DFT results

RPBE//r²SCAN+rVV10 gives the reaction Cd* + 2 F* + Zn(C2H5)2(g) → Cd vacancy + CdF(C2H5)(g) + ZnF(C2H5)(g) at a top Cd atom (originally bonded to 7 F) on CdF2 (111) (1.50 nm² supercell) (remark: r2SCAN+rVV10 missed its lab check on which materials etch) a net reaction energy per atom removed of 1.67 eV.

rev-vdW-DF2 on r²SCAN+rVV10 geometries gives the reaction Si-O + H2 → Si-H + H-O of one molecule with one Si-O bond in SiOₓ (amorphous, x = 1.5, cell formula Si44O66) (at one Si–O bond (1.66 Å) chosen for its low-lying transition state, where the attacked Si has 3 O and 1 Si neighbors and the leaving O has 2 Si neighbors and a bond angle of 121°) (remark: barely checked against measurements; the glass is a bond-switching model; probably about 0.2 eV too low, to judge by coupled cluster on molecules) a reaction barrier measured from the free molecule and the empty glass of 1.98 eV and a transition-state energy above the molecule's lowest state beside the bond of 2.02 eV.

r²SCAN+rVV10 predicts that XeF2 adsorbed on Si(111), with one Cl on each top Si atom (coverage 0.87 per nm², reacted: split into Xe (unbound) and 2 × F (on Si), 2 Xe-F bonds opened) (remark: not checked against measurements; other products may be lower) has a reactive chemisorption energy, gas-phase reference (negative = exothermic) of -4.89 eV.

ωB97M-V/SMD//B3LYP-D4 gives the 2nd intermediate of Zr-O scission in ZrO2 wet etching (etchant H3PO4, water solvent, cluster model ZrF3-OZr(OH)3) (3 further explicit waters, etchant at 1 mol/L, a path on which the metal first binds the new group; at this point: with the bond whole and a new group other than water on the metal) a Zr-O WBO (bond to leaving group) of 0.44.

HSE06 ΔSCF on r²SCAN+rVV10 geometries predicts that a C atom (bonded to 2 H, C and Al; one of 2 alike) of intact adsorbed AlEt3 on fluorinated monoclinic HfO2(-111) surface (18.3 F/nm²) (θ = 0.76 nm⁻²) (remark: its lab check passed, but had no case like this; the surface is metastable, as it has a lower form; partly dissociated, with a bond stretched by over 18%; a bond of the surface opens) has a binding energy Eb of the carbon 1s level with respect to the vacuum level of the surface without adsorbates (calibrated to one measured line) of 289.60 eV.

PBE0-D3(BJ) on r²SCAN+rVV10 geometries gives the reaction In-O + NH3 → In-NH2 + H-O of one molecule with one In-O bond in vitreous In2O3 (for one 2.15 Å In–O linkage taken as typical, its attacked In having 5 bonds to O and its outgoing O bridging 4 In at 99°, 102° and 107° to the linkage) (remark: barely checked against measurements; a learned potential made the glass; other bonds change too; probably about 0.2 eV too low, to judge by coupled cluster on molecules; the search is unsure in glasses with a metal; the attacked bond doesn't fully break) a reaction barrier measured from the free molecule and the empty glass of 2.08 eV.

r²SCAN ΔSCF on r²SCAN+rVV10 geometries predicts that a surface Ta atom (bonded to H and 10 Ta, and to As of the adsorbate; 0.1 Å above the adsorbate-free surface's top heavy atom; one of 2 alike) beside reacted AsH3 (split into As (on Ta) and 3 × H (on Ta)) on bare Ta(110) (coverage 0.81 per nm²) (remark: its lab check passed, but had no case like this; other products may be lower) has a Ta 4f7/2 core-level binding energy (CLBE, Fermi-level reference, aligned to one measured peak) of 21.99 eV, a ΔBE(Ta 4f7/2) vs. the substrate peak of 0.42 eV, an initial-state part of BE(Ta 4f7/2) − BE(substrate Ta 4f7/2) of 0.44 eV and a screening component of the substrate-referenced tantalum 4f7/2 binding-energy shift of -0.02 eV.

r²SCAN ΔSCF gives a substitutional O impurity at the S site paired with a substitutional F impurity at the S site (OS–FS) in 2H-moly disulfide (2H polytype, at the measured lattice, charge -1, atom: F with 2 Mo at 2.14 Å and 1 O at 2.55 Å, part of the defect) (remark: such values missed their lab check, which had only other elements) a F 1s core-level binding energy shift relative to substitutional F on the S site in charge state -1 of 0.38 eV, an initial-state contribution to the F 1s core-level shift relative to substitutional F on the S site in charge state -1 of 0.27 eV and a final-state contribution to the F 1s core-level shift relative to F on the S site in charge state -1 of 0.11 eV.

r²SCAN gives migration of the Hf_{Ga}–v_{Ga} pair in GaAs (gallium monoarsenide) (path: the lowest for long-range travel, charge -2) (remark: a rival form or path lies close; this method missed its lab check) a lowest eigenvalue of the saddle-point elastic dipole tensor relative to the orientation-averaged ground state (positive for lattice expansion) of -3.2 eV, an intermediate principal value of the saddle-point elastic dipole tensor relative to the orientation-averaged ground state (positive = expansive) of 0.6 eV and a max. principal value of the migration dipole tensor, transition state minus orientational average of the ground state (> 0 for expansion) of 5.1 eV.

HSE06 ΔSCF on r²SCAN+rVV10 geometries predicts that a Mo atom (bonded to 2 O and 2 Cl, and to 2 N of the surface) of intact adsorbed MoO2Cl2 on GaN(10-10) fully covered with Ga-NH2 and N-H groups (one NH2 per top Ga, one H per top N) (θ = 1.01 nm⁻²) (remark: its lab check passed, but had no case like this; its calibration, in a metal, may not carry over; less sure, as electrons probably drifted into a level that the hole pulls down; functionals disagree widely; less sure for a transition metal in a compound) has a binding energy Eb of the molybdenum 3d5/2 level with respect to the vacuum level of the surface without adsorbates (calibrated to one measured line) of 236.94 eV.

r²SCAN+rVV10 gives the etch step *GeF2 + *O + HF(g) + H2O(g) → *GeF2-F + *O-H + H2O(g) (HF splitting its H-F bond over GeF2 and O, with H2O as the proton's relay) on fluorinated rutile GeO2(110), with 5.6 terminal F and 5.6 bridging F per nm² (at a site with one Ge that starts bonded to O at 1.84, O at 1.84, O at 1.86, O at 1.86, F at 1.92 and F at 1.92 Å, 1.07 nm² cell) (remark: other bonds change too; sensitive to the slab's thickness; the saddle covers only part of the step) a Ge-F distance at the transition state (a bond that the reaction forms) of 2.21 Å, an O···H distance in the TS, shorter of the two bonds that form of 1.26 Å, an O-H distance at the TS (longer of the two bonds formed) of 3.08 Å, a fluorine–hydrogen separation in the transition state for the bond that breaks of 1.10 Å and an oxygen–hydrogen separation in the transition state for the bond that breaks of 0.98 Å.

RPBE gives Ir diffusion in bulk Rh (remark: the same calculation in r2SCAN missed its lab check) an Ir_Rh–V_Rh pair migration barrier of 2.12 eV.

r²SCAN predicts that a recoiling Sb atom in AlSb (F-43m) (bonded to 4 Al, 144-atom cell at 0 K, kicked about 3° off [-1-1-1], 3° from pointing at a bonded neighbour, on a line that passes 0.1 Å from the Al atom 2.7 Å ahead, one trajectory after a recoil of 10.9 eV) (remark: not checked against measurements) has a highest potential energy of any trajectory frame, referenced to the ideal crystal of 9.06 eV.

r²SCAN gives F on O's site next to Si on Hf's site in HfSiO4 (I41/amd) (charge +1) a QTAIM charge of a single Hf atom 2.9 Å away from the defect centre of 2.75 e, a QTAIM charge of a single Si atom 3.0 Å away from the defect centre of 3.20 e, a QTAIM charge of a single Si atom 3.2 Å away from the defect centre of 3.18 e, a ⟨q_Bader⟩ over 2 O atoms at 3.3 Å from the defect centre of -1.48 e, a QTAIM charge of a single O atom 3.7 Å away from the defect centre of -1.49 e and a ⟨q_Bader⟩ over 2 O atoms at 3.8 Å from the defect centre of -1.48 e.

r²SCAN predicts that an O atom (bonded to 4 Zn; 3.10 Å from the defect) at an O vacancy holding one H (charge +1; as H on metal; the missing O was bonded to 4 Zn; nearest metals Zn at 1.7 Å, Zn at 1.9 Å, Zn at 2.1 Å, Zn at 2.4 Å and Zn at 3.4 Å) in amorphous Ga-Zn-O with Ga:Zn = 1:2 (remark: such values missed their lab check; a learned potential made the glass; the sign means little, as η is near 1) has an oxygen-17 quadrupolar coupling C_Q of 2.17 MHz and an electric field gradient asymmetry parameter of 0.90.

HSE06 predicts that a substitutional Zn impurity at the Al site paired with a substitutional Si impurity at the Al site (ZnAl–SiAl) in sapphire (aluminum(III) oxide) (charge +1, spin 1/2, about C1 symmetry, nucleus: O with 3 Al at 1.87 to 1.95 Å and 1 Zn at 1.92 Å, 3.91 Å from the atom with the most spin) has a p-orbital spin population in the atom's PAW sphere of 0.154 electrons.

RPBE//r²SCAN+rVV10 predicts that N-covered Al(100) at a coverage of 12.6 N atoms/nm², starting from the clean surface (1.27 nm² supercell) (remark: a rebuilt layer, which a real surface needn't reach; r2SCAN+rVV10 missed its lab check on level shifts) has an electron work function of 3.42 eV and a change in work function from the unmodified surface of -0.82 eV.

ωB97X-D3(BJ) predicts that the pre-reactive complex for gas-phase ligand exchange between HfCl4 and In(CH3)3 to form Hf(CH3)Cl3 and In(CH3)2Cl (spin-zero state) has an In–Cl distance (bond formed in the reaction) of 2.59 Å and a Mayer bond order (MBO) of the In–Cl bond created during the reaction of 0.42.

HSE06 on r²SCAN geometries gives an O atom (bonded to 4 Zn at 1.94 to 2.08 Å) in amorphous In-Zn oxide (In:Zn = 1:2) (defect-free, quenched sample 4) (remark: such values missed their lab check; a learned potential made the glass) an oxygen-17 quadrupolar coupling C_Q of 2.41 MHz.

HSE06 on r²SCAN geometries gives an O atom (bonded to 2 Ga and 2 Zn at 1.88 to 2.30 Å) in amorphous Ga-Zn-O with Ga:Zn = 1:1 (non-defective cell, melt-quench realization 4) (remark: such values missed their lab check; a learned potential made the glass) an oxygen-17 quadrupolar coupling C_Q of -2.90 MHz.

HSE06 ΔSCF on r²SCAN geometries predicts that Hf on Zr's site next to interstitial O in monoclinic ZrO2 (P21/c) (charge +2, atom: Zr with 8 O at 2.05 to 2.29 Å, 2.3 Å from the defect) (remark: such values missed their lab check, which had only other elements) has a Zr 3d core-level shift (CLS) referenced to the ideal bulk crystal of 0.71 eV.

DD-PBE0 on HSE06 geometries gives a substitutional N impurity at the O site paired with a substitutional Li impurity at the Ga site (NO–LiGa) in monoclinic gallium sesquioxide (charge +1, spin 1, on the Ga site with 4 O at a mean 1.84 Å and the O site with 3 Ga at a mean 1.91 Å, about C1 symmetry, nucleus: Ga with 5 O at 1.92 to 2.04 Å and 1 N at 2.20 Å, 2.2 Å from the atom with the most spin) a N↑ − N↓ in the atom's Voronoi cell of 0.035 electrons.

HSE06 gives Cl on Te's site in zinc-blende CdTe (F-43m) (with the pure elements as reservoirs) (remark: not checked against measurements) a midgap formation energy of -0.48 eV, a most stable charge state with the Fermi level at midgap of 1 e and a formation energy at the VBM for charge state +1 of -1.27 eV.

rev-vdW-DF2 gives CoH(PF3)4 adsorbed on Co/Si-terminated CoSi(100) precovered with 5.1 CH3 per nm² (1.56 nm² cell) (remark: it may split as it lands) a largest Co-P bond length inside the adsorbate of 2.07 Å, a largest F-P bond length inside the adsorbate of 1.58 Å and a length of the Co–H bond in the adsorbed state of 1.49 Å.